Simulation summary

## α-quartz SiO2(0001) with 9.7 geminal silanols per nm², surface O atom (bonded to H and Si, and to Si of the adsorbate; donating an H bond to O; 0.1 Å below the adsorbate-free surface's top heavy atom) beside intact adsorbed SiH2, coverage 0.70 per nm²
r2SCAN+rVV10 results
oxygen–hydrogen bond length: 1.02 Å
oxygen–silicon bond length: 1.66 Å
distance from surface O to the bonded Si atom of the adsorbate: 1.93 Å
H···A contact length of the donated hydrogen bond (A = O): 1.56 Å